Calculated properties

According to PBE+D3(BJ), the point defect V_Sb (q = 0) (site 4 of 4) in triclinic S5Sb4Se [P1, #1] (simulation box of 30 atoms) has a mean outward NN displacement Δr around the defect of 0.023 angstrom and a maximum atomic displacement in the host lattice of 0.171 angstrom.